Simulation summary

formula; space group; theory; remark; energy of mixing from Rb3TlCl4 and Cs3TlCl4 in the I4/mmm structure [meV/atom]
Cs2RbTlCl4; I4/mmm; LDA; doubtful: it includes the strain energy of another functional's geometry; 6.312